compound & space group & method & bandgap (r2SCAN, SOC included) [eV] \\
\hline
K$_2$Sc$_2$ZrTe$_6$ & C2/m & r2SCAN + spin-orbit coupling & 0.35 \\